First-principles data

## post-perovskite NaZnF3 (Cmcm), neutral Na vacancy, 30-atom cell, from the pure elements
SevenNet-l3i5 (machine-learned potential) results
E_form: 5.16 eV

## Ta2WCN2 (P3m1), neutral N vacancy (V_{N}) (next to 3 Ta and 3 W), 24-atom cell, μ_i = μ_i(pure element)
HSE06 results
remark: doubtful: it includes the strain energy of another functional's geometry
E_form: 4.67 eV

## Rb2Li2ZrTe4 (C2), neutral Li vacancy (site 2 of 2), 36-atom cell, from the pure elements
PBEsol results
E_form: 2.51 eV

## TiPt9Cu2 (P4/mmm), neutral Cu vacancy (V_{Cu}), 48-atom cell, μ_i = μ_i(pure element)
PBEsol results
E_form: 1.23 eV

## YScSe2 (R3m), neutral Se vacancy (V_{Se}) (site 2 of 2), 28-atom cell, μ_i = μ_i(pure element)
PET-MAD-S 1.6 (machine-learned potential) results
E_form: 4.97 eV

## SrMg3SnN4 (Cm), neutral N vacancy (V_{N}) (site 4 of 4), 27-atom cell, μ_i = μ_i(pure element)
r2SCAN results
E_form: 2.89 eV

## NbTi3O8 (Cm), neutral O vacancy (V_{O}) (site 6 of 8), 36-atom cell, μ_i = μ_i(pure element)
BEEF-vdW results
remark: doubtful: it includes the strain energy of another functional's geometry
E_form: 5.14 eV

## Cu5Zn6 (Immm), neutral Zn vacancy (11-fold site), 33-atom cell, Cu-rich
PET-OMat-S (machine-learned potential) results
E_form: 1.06 eV

## Y3TaPt12 (P4/mmm), neutral Pt vacancy (site 2 of 5), 32-atom cell, from the pure elements
HSE06 results
remark: doubtful: it includes the strain energy of another functional's geometry
E_form: 2.27 eV

## ordered W0.25Mo0.75S0.5Te1.5 (Imm2), neutral Te vacancy (V_{Te}) (next to 3 Mo), 24-atom cell, μ_i = μ_i(pure element)
r2SCAN+rVV10 results
E_form: 2.91 eV

## ordered AlP0.6Sb0.4 (Imm2), neutral Sb interstitial (Sb_{i}), 50-atom cell, μ_i = μ_i(pure element)
r2SCAN results
E_form: 4.21 eV

## Mg5Zn2In (Fmmm), neutral Mg vacancy (4-fold site), 32-atom cell, from the pure elements
PBEsol results
remark: doubtful
E_form: 1.07 eV

## ordered Cd0.5Zn0.5Se0.5Te0.5 (R3m), neutral Se vacancy (V_{Se}), 28-atom cell, μ_i = μ_i(pure element)
r2SCAN results
E_form: 2.92 eV

## PtS2, neutral S vacancy (V_{S}) in a sheet, 36-atom supercell, S-rich conditions
vdW-DF-C09 results
remark: doubtful: it includes the strain energy of another functional's geometry
E_form: 2.31 eV

## Sc8Si3Te4Se (R-3m), neutral Si interstitial (Si_{i}), 32-atom cell, μ_i = μ_i(pure element)
HSE06 results
remark: doubtful: it includes the strain energy of another functional's geometry
E_form: 2.85 eV

## La2Ag3CuAl4 (P-4m2), neutral La-on-Al antisite (site 1 of 3), 40-atom cell, from the pure elements
HSE06 results
remark: doubtful: it includes the strain energy of another functional's geometry
E_form: 1.16 eV

## Ba5Sr4 (I4/mmm), neutral interstitial H (H_{i}), 27-atom supercell, Ba-rich conditions
HSE06 results
remark: doubtful: it includes the strain energy of another functional's geometry
E_form: -0.76 eV

## tetragonal PdO, neutral interstitial F (F_{i}), 32-atom supercell, O-rich conditions
vdW-DF2 results
remark: doubtful: it includes the strain energy of another functional's geometry
E_form: 0.47 eV

## AgIn2Ga9 (P4/mmm), neutral In vacancy (V_{In}), 24-atom cell, μ_i = μ_i(pure element)
r2SCAN results
remark: doubtful
E_form: 0.18 eV

## NbCo6Al5 (Cmmm), neutral Nb-on-Al antisite defect (Nb_{Al}) (site 3 of 3), 36-atom cell, μ_i = μ_i(pure element)
r2SCAN results
remark: doubtful: it includes the strain energy of another functional's geometry
E_form: 0.72 eV

## Rb2Ni3S4 (Fmmm), neutral S-on-Ni antisite defect (S_{Ni}) (site 2 of 2), 36-atom cell, μ_i = μ_i(pure element)
PBEsol results
E_form: 2.01 eV

## Cs2Mn3Te4 (Ibam), neutral Cs vacancy, 36-atom cell, from the pure elements
r2SCAN+rVV10 results
remark: not the ground state; doubtful: it includes the strain energy of another functional's geometry
E_form: 3.06 eV

## ordered In0.75Ga0.125Al0.125N (P3m1), neutral N vacancy (V_{N}) (site 3 of 4), 32-atom cell, μ_i = μ_i(pure element)
r2SCAN results
E_form: 2.14 eV

## ordered Si0.5Ge0.125Sn0.375 (Pmm2), neutral Si vacancy (V_{Si}) (site 3 of 3), 32-atom cell, μ_i = μ_i(pure element)
HSE06 results
remark: doubtful: it includes the strain energy of another functional's geometry
E_form: 2.39 eV

## Y3PdZn3Si2 (P31m), neutral Zn-on-Si antisite defect (Zn_{Si}), 27-atom cell, μ_i = μ_i(pure element)
r2SCAN results
E_form: 1.05 eV

## NbWMo2 (P4/mmm), neutral interstitial H (H_{i}), 32-atom cell, μ_i = μ_i(pure element)
BEEF-vdW results
remark: doubtful: it includes the strain energy of another functional's geometry
E_form: 0.59 eV

## ordered W0.75Mo0.25 (I4/mmm), neutral W vacancy (V_{W}) (site 3 of 3), 32-atom supercell, W-rich conditions
LDA results
remark: doubtful: it includes the strain energy of another functional's geometry
E_form: 4.00 eV

## La6BiSb3Te2 (P-1), neutral La vacancy (V_{La}) (next to 3 Sb and 3 Te), 36-atom cell, μ_i = μ_i(pure element)
LDA results
remark: doubtful: it includes the strain energy of another functional's geometry
E_form: 3.35 eV

## BaZnO2 (Cmcm), neutral O interstitial, 32-atom cell, from the pure elements
r2SCAN results
E_form: 0.47 eV

## Sc4PSe2S (P2/m), neutral P-on-Se antisite defect (P_{Se}) (site 1 of 2), 32-atom cell, μ_i = μ_i(pure element)
r2SCAN results
E_form: 0.17 eV

## Li6AsSb (P-6m2), neutral O interstitial, 24-atom cell, from the pure elements
SevenNet-l3i5 (machine-learned potential) results
E_form: -2.57 eV

## CaRhAsF (P4/nmm), neutral Ca vacancy (V_{Ca}), 32-atom cell, μ_i = μ_i(pure element)
SG4 results
remark: doubtful: it includes the strain energy of another functional's geometry
E_form: 2.76 eV